First-principles data

With rev-vdW-DF2, we obtain for a bilayer of MoSiGeN4 (N-Si-N-Mo-N-Ge-N from the bottom) on WSi2N4 in AbBcBbA BcCaCcB stacking (stacking notation starts at the bottom, capitals mark anions, common in-plane lattice imposed on the layers) (remark: not checked against measurements) a VB edge position relative to E_vac on the upper side of -5.691 eV and a conduction band minimum relative to the top vacuum level of -4.521 eV.

With harmonic transition-state theory on optB88-vdW//rev-vdW-DF2, we obtain for Cl loss from SiH₃Cl* to give SiH₃* and Cl* on the Si-terminated (110) facet of Mo₃Si already carrying 8.9 Si adatoms per nm² (lateral cell area: 1.35 nm²) (remark: the same calculation in rev-vdW-DF2 missed its lab check on clean surfaces' barriers) a decadic logarithm of the forward rate coefficient in s⁻¹ at 200 °C of 5.6, a decadic logarithm of the forward rate coefficient in s⁻¹ at 300 °C of 6.6, a decadic logarithm of the forward rate coefficient in s⁻¹ at 400 °C of 7.4, a common logarithm of the rate constant of the back reaction in s⁻¹ per site, at 300 °C and unit coverages of 0.4 and a log10 of the reaction probability per incident gas molecule at 300 °C of -4.3.

With hybrid DFT (HSE06), we obtain for Pd at the Ti position (Pd_{Ti}) in rutile TiO₂ (net magnetization 2 μB (q = +2), 1 μB (q = +1)) (remark: the same atoms are lower as another defect; depends on the cell's size; the host itself traps this carrier about as well) a (+2/+1) double donor level above the valence band of 0.35 eV and a (+2/+1) double donor level below the conduction band of 3.07 eV.

Calculations on the recoil ejection of Si2HCl3 from the surface of initially clean Si(100)-p(2×2) (asymmetric dimers) with 6.8 HCl/nm² added (T = 0 K, supercell area 1.18 nm², outward normal recoil of the whole Si₂HCl₃ species, with its Si atom 3.16 Å deeper than the topmost atom and 2 Si–Si bonds to the surface) with RPBE on r2SCAN geometries (remark: the same calculation in r2SCAN missed its lab check on differences between elements' cohesive energies) yield a frozen-fragment dissociation energy for loss of neutral Si₂HCl₃ of 3.99 eV.

With PBEsol on HSE06 geometries, we obtain for Mo at the Ga position (Mo_{Ga}) in hexagonal GaN (charge +2, spin 1/2, about Cs symmetry, nucleus: Ga with 4 N at 1.93 to 2.03 Å, 3.26 Å from the atom with the most spin, mean of 2 alike) (remark: the isotropic part lacks core polarization) a ⁶⁹Ga isotropic hyperfine coupling of 73.0 MHz and a dipolar hyperfine coupling T(⁶⁹Ga) (A∥ = A_iso + 2T) of 5.28 MHz.

Calculations on Os at the Ga position (Os_{Ga}) in beta-Ga₂O₃ [C2/m] (charge +1, spin 1, on the Ga site with 6 O at a mean 2.00 Å, about Cs symmetry, nucleus: O with 2 Ga at 1.86 to 1.97 Å and 1 Os at 1.99 Å, 1.99 Å from the atom with the most spin, mean of 2 alike) with hybrid DFT (HSE06) yield a p contribution to the site's PAW-sphere spin magnetisation of 0.053 electrons.

With DFT (r2SCAN), we obtain for La migration by the vacancy mechanism in Ta2N [P-31m] (on Ta's site, paired with a vacancy of Ta, rich limits set by the pure elements or spontaneous vacancies, ignoring other compounds) (remark: this method missed its lab check; diffusion in real samples may be far faster) an activation energy of diffusion with equilibrium vacancies, Ta-rich of 5.87 eV and an activation energy of diffusion with equilibrium vacancies, N-rich of 4.32 eV.

With r2SCAN+rVV10, we obtain for the band of the symmetric C-H stretch of CH3 bonded to Ga (one mode per cell) at the reacting site before the step AlMe2* → AlMe* + Me* (earlier: AlMe3 monomer dissociates at its bond to Me) on bare amorphous InGaZnO₄ (A_cell = 1.2 nm²) (remark: such values missed their lab check in r2SCAN+rVV10; one small patch, and a learned potential made the glass) a harmonic vibrational wavenumber ν̃ of 3026 cm-1, a ν_anh (Morse estimate) of 2898 cm-1 and a harmonic vibrational frequency upon H-to-D isotopic substitution of 2170 cm-1.

With harmonic transition-state theory on optB88-vdW//rev-vdW-DF2, we obtain for the reaction Ir(acac)(CO)2* → Ir(acac)(CO)* + CO* on Ir(100) (acac: acetylacetonate) (remark: the same calculation in rev-vdW-DF2 missed its lab check on barriers; the barrier may be too low, as DFT didn't follow the whole path; it probably has a faster way to split) a decadic logarithm of the forward rate coefficient in s⁻¹ at 200 °C of 13.0, a decadic logarithm of the forward rate coefficient in s⁻¹ at 300 °C of 13.1, a decadic logarithm of the forward rate coefficient in s⁻¹ at 400 °C of 13.1, a common logarithm of the rate constant of the back reaction in s⁻¹ per site, at 300 °C and unit coverages of 6.9 and a log10 of the reaction probability per incident gas molecule at 300 °C of 0.0.

Calculations on the etch step *Pt + *OH + HBr(g) → *Pt-Br + H2O(g) (HBr turning OH into H2O; once the site has reacted with 1 HBr) on Pt(111), with a quarter layer of O in fcc hollows (2×2) (A = 1.07 nm² per surface cell) with r2SCAN+rVV10 (remark: not checked against measurements; its electronic state is in doubt) yield a binding energy of the reactant on the surface before reaction (negative if bound) of -0.61 eV, a net reaction energy including product desorption, relative to the separated reactants of -1.64 eV, a reaction energy from the separated reactants to the adsorbed products, before desorption of -2.14 eV and a ΔE_des of the gaseous product of 0.50 eV.

Calculations on an In atom (bonded to 6 O; 3.85 Å from the defect) (the lower in coupling of 2 such) at an O vacancy holding two H (charge 0; as two H on metals; the missing O was bonded to 3 In; nearest metals In at 1.9 Å, In at 2.1 Å, In at 2.3 Å, In at 3.1 Å and Ga at 3.4 Å) in amorphous phase of In-Ga-Zn-O with 2:1:1 cation stoichiometry with LAK on r2SCAN geometries (remark: such values missed their lab check, which had only other elements; a learned potential made the glass) yield a C_Q (e²qQ/h) of ¹¹⁵In of 122 MHz.

With harmonic transition-state theory on rev-vdW-DF2, we obtain for the reaction cyclo[C(CH3)N(CH3)SiN(CH3)]* → SiN(C(CH3)(NCH3))(CH3)* on Ni/Si-terminated NiSi(010) (axes b < a < c) (remark: this method missed its lab check on barriers) a decadic logarithm of the forward rate coefficient in s⁻¹ at 200 °C of 10.9, a decadic logarithm of the forward rate coefficient in s⁻¹ at 300 °C of 11.3, a decadic logarithm of the forward rate coefficient in s⁻¹ at 400 °C of 11.5 and a log10 k_r (s⁻¹) for the reverse reaction at 300 °C of 7.0.

Calculations on an excess Mo atom in non-crystalline Y₂Si₂O₇ (defect charge +2, energetically preferred site of each cell, arithmetic mean over cells) with DFT (r2SCAN) (remark: this method missed its lab check; a learned potential made the glass) yield a nearest-neighbor distance of Mo of 2.05 Å.

Calculations on a Ga atom (bonded to 4 O; 1.90 Å from the defect) at an O vacancy (charge +2; the missing O was bonded to 2 Ga and 1 Zn; nearest metals Ga at 1.9 Å, Zn at 2.6 Å, Ga at 2.6 Å, Ga at 3.3 Å and Zn at 3.4 Å) in amorphous phase of In-Ga-Zn-O with 1:3:2 cation stoichiometry with HSE06 on r2SCAN geometries (remark: such values missed their lab check; a learned potential made the glass) yield a ⁷¹Ga C_Q of 18.1 MHz.

With r2SCAN ΔSCF, we obtain for an In atom (with a share of the trapped electrons; neighbours O at 2.11, 2.11, 2.21, 2.45 and 2.50 Å; nearest metal Ga at 3.05 Å; 3.49 Å from the defect) at interstitial H (charge -1; as a hydroxyl; nearest metals Ga at 2.5 Å, In at 2.7 Å, In at 2.9 Å, In at 2.9 Å and In at 3.0 Å) in amorphous In-Ga-Zn oxide (In:Ga:Zn = 3:2:1) (remark: not checked against measurements; a learned potential made the glass; it may ionize in a larger cell; metals trap two of the electrons, and in HSE06 such forms are almost never as stable as charge +1; includes a lasting rearrangement of the glass; without the cell's charged background, about 0.2 eV higher per unit of positive charge) an In 3d core-level shift (CLS) from the mean In binding energy in the pristine film of -0.55 eV.

Calculations on a Zn atom (bonded to 4 O; 3.91 Å from the defect) at an O vacancy holding two H (charge +2; as one H on metal and a hydroxyl; the missing O was bonded to 4 Zn; nearest metals Zn at 1.9 Å, Zn at 1.9 Å, Zn at 2.3 Å, Zn at 2.9 Å and Zn at 3.1 Å) in amorphous Ga-Zn oxide (Ga:Zn = 1:5) with DFT (r2SCAN) (remark: not checked against measurements; a learned potential made the glass; without the cell's charged background, about 0.2 eV higher per unit of positive charge; with the core hole its sign may differ) yield a Zn 1s binding energy shift in the initial-state approximation, relative to the Zn mean in the pristine film of 0.17 eV and an initial-state Zn 1s core-level binding energy shift relative to the same atom in the defect-free structure of 0.50 eV.